According to HSE06 on r²SCAN geometries, an O atom (neighbours Ga at 1.87 Å (which has 4 O), Zn at 2.00 Å (2 O), Zn at 2.09 Å (4 O), In at 2.23 Å (6 O); 2.92 Å from the defect) at an O vacancy (charge +1; the missing O was bonded to 1 Ga and 2 Zn; nearest metals Zn at 1.8 Å, Zn at 2.6 Å, Ga at 3.5 Å, Zn at 3.6 Å and Zn at 3.6 Å) in non-crystalline InGaZnO<sub>4</sub> (remark: not checked against measurements; a learned potential made the glass; it may ionize in a larger cell; this form is never the stable one in HSE06) has an isotropic ¹⁷O hyperfine coupling of -78.9 MHz, a principal ¹⁷O hyperfine value (smallest in size) of -70.4 MHz, a principal ¹⁷O hyperfine value (middle in size) of -71.0 MHz and a principal ¹⁷O hyperfine value (largest in size) of -95.2 MHz.
At the r²SCAN level, a nitrogen–oxygen defect pair (N<sub>i</sub>–O<sub>i</sub>) in 4H-SiC (4H polytype, charge +1, on the C site with 4 Si at 1.89 Å, atom: N with 2 C at 1.44 to 1.49 Å and 1 Si at 1.63 Å, part of the defect) shows a Bader charge of N (ground state) of -1.58 e.
According to B2GP-PLYP-D3(BJ)//ωB97X-D3(BJ), the gas-phase ion-pair formation e⁻ + GeMe3(Me-amd) → GeMe2(Me-amd)⁺ + CH3⁻ + e⁻ (Me-amd: N,N'-dimethylacetamidinato) (remark: not checked against measurements) has a thermochemical threshold energy at 0 K of 7.65 eV.
At the harmonic transition-state theory on rev-vdW-DF2 level, CHCHCHCHCH_ad → CHCHCCHCH_ad + H_ad on TiSi<sub>2</sub>(021) (C49 phase, Si termination, axes b > c > a) (remark: this method missed its lab check on barriers; the barrier may be too low, as DFT didn't follow the whole path) shows a log10 of the forward rate constant in s⁻¹ (200 °C) of 11.8, a log10 of the forward rate constant in s⁻¹ (300 °C) of 12.0, a log10 of the forward rate constant in s⁻¹ (400 °C) of 12.1 and a log10 of the backward rate constant in s⁻¹ (300 °C, per site at unit coverages) of 2.9.
According to HSE06 on r²SCAN geometries, an O atom (bonded to 3 Ga; 3.67 Å from the defect) at an O vacancy holding two H (charge 0; as two H on metals; the missing O was bonded to 2 Ga and 1 Zn; nearest metals Ga at 1.8 Å, Zn at 1.9 Å, Ga at 2.2 Å, Zn at 3.2 Å and Ga at 3.2 Å) in amorphous Ga-Zn oxide (Ga:Zn = 1:1) (remark: such values missed their lab check; a learned potential made the glass) has a quadrupole coupling C_Q of ¹⁷O of 6.34 MHz.
According to r²SCAN+rVV10, EtCOOH adsorbed on bare θ-TaN(0001), ending in Ta (undissociated, 1.12 molecules/nm²) (remark: the surface is metastable, as it has a lower form; at best metastable, as a reacted form is lower in r2SCAN+rVV10) has a shortest bond from adsorbate O to surface Ta of 2.11 Å, a shortest bond from adsorbate C to surface Ta of 2.19 Å and a largest change in C-O bond length on adsorption of 0.330 Å.
At the optB88-vdW//r²SCAN+rVV10 level, the reaction O-[C3H9Si]* + Mo(MeCp)(CO)2(NO) → O-Mo(CO)2(NO)* + [C3H9Si]MeCp (Mo(MeCp)(CO)2(NO) = dicarbonyl(methylcyclopentadienyl)(nitrosyl)molybdenum) at a full inhibitor layer of (dimethylamino)trimethylsilane (bound by SiMe3(NMe2) + H* → SiC3H9* + C2H7N; 2.7 per nm²), less one molecule per cell, on a-Al<sub>2</sub>O<sub>3</sub> slab with 7.2 surface OH per nm² (simulation cell cross-section 1.11 nm²) (remark: not checked against measurements; one patch of a glass that a learned potential made; the slab has a lower form) shows a transition-state energy (relative to the separated reactants) of 2.08 eV, an activation barrier (from the adsorbed state) of 3.11 eV, a reaction energy (from the separated reactants to the adsorbed products) of 1.12 eV and a reaction energy (from the separated reactants to the separated products) of 1.73 eV.
At the PBE0-D3(BJ)//ωB97X-D3(BJ) level, the gas-phase dissociation SiHEt2 → SiHEt + C2H5 (remark: not checked against measurements) shows a bond dissociation energy at 0 K of 2.64 eV.
According to DD-r²SCAN, an oxygen divacancy (V<sub>O</sub>–V<sub>O</sub>) in rhombohedral LaAlO<sub>3</sub> (charge-state-specific ground-state geometry) (remark: rough, as the host's stress is far from linear; a doubtful electronic state; not checked against measurements) has a lowest principal value of the elastic dipole (positive if it expands the crystal) (charge +2, Fermi level at the valence band top) of -3.3 eV, a middle principal value of the elastic dipole (positive if it expands the crystal) (charge +2, Fermi level at the valence band top) of 0.4 eV and a highest principal value of the elastic dipole (positive if it expands the crystal) (charge +2, Fermi level at the valence band top) of 2.0 eV.
At the r²SCAN+rVV10 level, a short-circuited metal-insulator-metal stack (metal: Pt(111), insulator: wurtzite Al<sub>0.67</sub>Sc<sub>0.33</sub>N(0001)) (8 cation planes thick, ordered alloy with zigzag chains of the rarer cation, fcc Pt strained to fit the film, single domain, with 1 N added for each outermost cation at its top interface, polarized toward the top interface) (remark: not checked against measurements) shows an out-of-plane polarization in the film's middle as a share of the bulk's of 99 %.
According to DD-RSH-CAM, erbium on the titanium site in anatase TiO<sub>2</sub> (remark: this method missed its lab check on levels) has an emission width at 300 K (electron capture at charge 0) of 0.80 eV.
At the harmonic transition-state theory on RPBE//rev-vdW-DF2 level, the IrSi(011) surface step from NH<sub>3</sub>* + F* to NH<sub>2</sub>* + HF* (terminating layer Si, crystal axes b < a < c) (remark: no saddle was found on the path) shows a log10 of the forward rate constant in s⁻¹ (200 °C, per site at unit coverages) of -3.8, a log10 of the forward rate constant in s⁻¹ (300 °C, per site at unit coverages) of -0.9 and a log10 of the forward rate constant in s⁻¹ (400 °C, per site at unit coverages) of 1.1.
At the ωB97M-V/SMD//B3LYP-D4 with no outer waters level, the reaction of [Y(H<sub>2</sub>O)<sub>8</sub>]³⁺ with H<sub>2</sub>PO<sub>4</sub>⁻ in water to give [Y(H<sub>2</sub>PO<sub>4</sub>)(H<sub>2</sub>O)<sub>7</sub>]²⁺ and H<sub>2</sub>O (ligand, in any protonation state: phosphate) (remark: this method missed its lab check; the method's mean absolute error on like measurements is 8.1 log units) shows a log10 of the binding constant at 25 °C of 5.8 and a standard Gibbs energy of reaction at 25 °C of -33.1 kJ/mol.
At the r²SCAN level, Sc-doped polar orthorhombic HfO<sub>2</sub> (Pca2₁) with Sc on 6.25% of cation sites and charge-compensating vacancies on 1.56% of O sites ((111) film, -1% biaxial strain, Hf<sub>30</sub>Sc<sub>2</sub>O<sub>63</sub> SQS cell, single domain, axis 1 = long axis, axis 3 ∥ P (fluorite reference)) (remark: not checked against measurements) shows a piezoelectric constant d33,f of a clamped film (along its normal) of -1.93 pm/V.
According to harmonic transition-state theory on rev-vdW-DF2, W(CH<sub>3</sub>)Cl<sub>4</sub>(a) → WCl<sub>4</sub>(a) + CH<sub>3</sub>(a) on the tungsten (110) surface (remark: this method missed its lab check on barriers) has a log10 of the forward rate constant in s⁻¹ (200 °C) of 8.8, a log10 of the forward rate constant in s⁻¹ (300 °C) of 9.5, a log10 of the forward rate constant in s⁻¹ (400 °C) of 10.0 and a log10 of the backward rate constant in s⁻¹ (300 °C, per site at unit coverages) of 3.8.
According to DD-PBE0, N on O's site in amorphous In-Zn oxide (In:Zn = 1:2) (at an O site originally bonded to Zn at 1.93 Å, Zn at 2.07 Å, Zn at 2.07 Å, Zn at 2.15 Å, Zn at 2.16 Å) (remark: a learned potential made the glass; not checked against measurements, and a related check on crystals missed; one site in one model) has a reaction energy of filling the O vacancy (negative if favourable) (from ½N2, charge 0 when empty and -1 when filled, Fermi level at the conduction band minimum) of 0.03 eV and a reaction energy of filling the O vacancy (negative if favourable) (from ½N2, charge +2 when empty and -1 when filled, Fermi level at the conduction band minimum) of 0.86 eV.